Calculated properties

cubic perovskite MnO₃Sr by r²SCAN+U → density 5.78 g/cm³, energy above competing phases 40 meV/atom
Cl₄W (C2/m) by DFT-r2SCAN → density 4.36 g/cm³, energy above competing phases -12 meV/atom, cohesive energy 3.68 eV/atom; vs expt.: density = 4.62 g/cm³ (288 to 298 K), cohesive energy = 3.76 eV per atom (heats of formation)
Co₂Li₃O₁₁P₃ (P1) by r²SCAN+U → density 2.96 g/cm³
YNiAl3 (Pnma) by DFT-r2SCAN → density 4.38 g/cm³, energy above competing phases -4 meV/atom, cohesive energy 4.54 eV/atom, states at Fermi level 0.37 per eV per atom
CoMn2O4 (I41/a) by r²SCAN+U → density 5.12 g/cm³, energy above competing phases 12 meV/atom
NiSnY (Pnma) by DFT-r2SCAN → density 7.28 g/cm³, cohesive energy 4.72 eV/atom, states at Fermi level 0.52 per eV per atom
Ca₂Ge₃Zn (P6/mmm) by DFT-r2SCAN → density 4.55 g/cm³, energy above competing phases 72 meV/atom, cohesive energy 3.40 eV/atom, states at Fermi level 0.34 per eV per atom
Na2CuBe3P3 (P63mc) by r²SCAN+rVV10 → density 2.69 g/cm³, energy above competing phases 38 meV/atom, cohesive energy 3.62 eV/atom
CePd₄Sb₁₂ (Im3̄) by DFT-r2SCAN → density 7.70 g/cm³, energy above competing phases 92 meV/atom, cohesive energy 3.32 eV/atom, states at Fermi level 0.71 per eV per atom
AcNbO₄ (Cmc2₁) by DFT-r2SCAN → density 7.47 g/cm³, energy above competing phases 16 meV/atom, cohesive energy 6.96 eV/atom
MnS₃Zn₂ (I4̄m2) by DFT-r2SCAN → density 3.87 g/cm³, energy above competing phases 6 meV/atom, cohesive energy 3.53 eV/atom
AgAsSe₂ (C2/c) by DFT-r2SCAN → density 6.11 g/cm³, energy above competing phases 35 meV/atom, cohesive energy 2.81 eV/atom
RbGdTe4 (P4/nbm) by DFT-r2SCAN → density 5.73 g/cm³, energy above competing phases -11 meV/atom, cohesive energy 3.41 eV/atom
B₂Cr₂Si (Pmmn) by DFT-r2SCAN → density 5.66 g/cm³, energy above competing phases 67 meV/atom, cohesive energy 5.09 eV/atom, states at Fermi level 0.42 per eV per atom
MgO₆Os₂ (P312) by DFT-r2SCAN → density 9.00 g/cm³, energy above competing phases 55 meV/atom, cohesive energy 5.41 eV/atom, states at Fermi level 0.05 per eV per atom
F₆KRbSi (F4̄3m) by DFT-r2SCAN → density 3.16 g/cm³, energy above competing phases 5 meV/atom, cohesive energy 4.70 eV/atom
As₂CsF₇ (P2/c) by DFT-PBEsol → density 3.46 g/cm³
KPdI4 (Pmmm) by r²SCAN+rVV10 → density 4.21 g/cm³, energy above competing phases 161 meV/atom, cohesive energy 2.41 eV/atom, states at Fermi level 0.36 per eV per atom
Rh₃Zr₅ (P6₃/mcm) by DFT-r2SCAN → density 8.26 g/cm³, energy above competing phases 19 meV/atom, cohesive energy 6.24 eV/atom, states at Fermi level 0.84 per eV per atom
K2NiXeO6 (Fm-3m) by r²SCAN+U → density 4.90 g/cm³, energy above competing phases 390 meV/atom
B1 AlN by DFT-PBE → density 4.04 g/cm³, energy above competing phases 169 meV/atom, cohesive energy 5.56 eV/atom; vs expt.: AlN (P63mc): cohesive energy = 5.76 eV per atom (heats of formation); AlN (wurtzite, P63mc): density = 3.26 g/cm³ (300 K)
Co₃Mn₈Ni₅ (Pm3̄m) by DFT-r2SCAN → density 7.81 g/cm³, energy above competing phases -48 meV/atom, cohesive energy 4.24 eV/atom, states at Fermi level 0.13 per eV per atom
ordered W₀.₅Mo₀.₅Cl₃ (P1) by r²SCAN+rVV10 → density 4.58 g/cm³, energy above competing phases 8 meV/atom, cohesive energy 3.93 eV/atom
Br₅Eu₄P (C2/m) by r²SCAN+rVV10 → density 5.26 g/cm³, energy above competing phases 23 meV/atom, cohesive energy 4.16 eV/atom, states at Fermi level 0.05 per eV per atom